Simulation summary

HfIrSc2 (Cmcm), He interstitial defect (He_i) by r²SCAN → change in total cell magnetisation on addition of one helium atom 0.00 μB
CaPa2HfO8 (P-42m), interstitial He by r²SCAN → change in total cell magnetisation on addition of one helium atom 0.00 μB
Ba3InO9Ru2 (P63/mmc), He interstitial defect (He_i) by r²SCAN → change in total cell magnetisation on addition of one helium atom 0.00 μB
N3ScW (I4/m), He interstitial defect (He_i) by r²SCAN → change in total cell magnetisation on addition of one helium atom 0.00 μB
IrNaSi2 (Cmcm), He interstitial defect (He_i) by r²SCAN → change in total cell magnetisation on addition of one helium atom 0.00 μB
C6Si2Ti9 (P-31m), He interstitial defect (He_i) by r²SCAN → change in total cell magnetisation on addition of one helium atom 0.00 μB
Zr5Sn3N (P63/mcm), interstitial He by r²SCAN → change in total cell magnetisation on addition of one helium atom 0.00 μB
C2WY2 (C2/c), He interstitial defect (He_i) by r²SCAN → change in total cell magnetisation on addition of one helium atom 0.00 μB
Pd4Pt5Sc5Sn4Zn (R3m), He interstitial defect (He_i) by r²SCAN → change in total cell magnetisation on addition of one helium atom 0.00 μB
FeP6Pt (Pn-3), He interstitial defect (He_i) by r²SCAN → change in total cell magnetisation on addition of one helium atom 0.00 μB
Ag2Lu5Na3O10 (R-3m), He interstitial defect (He_i) by r²SCAN → change in total cell magnetisation on addition of one helium atom 0.00 μB
AlZr6N8 (Fm-3m), interstitial He by r²SCAN → change in total cell magnetisation on addition of one helium atom 0.00 μB
Lu2Re3Al (P63/mmc), interstitial He by r²SCAN → change in total cell magnetisation on addition of one helium atom 0.00 μB
Ni3PdSi4 (P21/m), He interstitial defect (He_i) by r²SCAN → change in total cell magnetisation on addition of one helium atom 0.00 μB
N9Sr2Ti6 (P-31m), He interstitial defect (He_i) by r²SCAN → change in total cell magnetisation on addition of one helium atom 0.00 μB
N6Sc2Ti3 (C2/m), He interstitial defect (He_i) by r²SCAN → change in total cell magnetisation on addition of one helium atom 0.00 μB
As5Ge2IrPt6Ti6 (P1), He interstitial defect (He_i) by r²SCAN → change in total cell magnetisation on addition of one helium atom 0.00 μB
Hf3P6Sc2 (C2/m), He interstitial defect (He_i) by r²SCAN → change in total cell magnetisation on addition of one helium atom 0.00 μB
trisodium orthovanadate (Imma), He interstitial defect (He_i) by r²SCAN → change in total cell magnetisation on addition of one helium atom 0.00 μB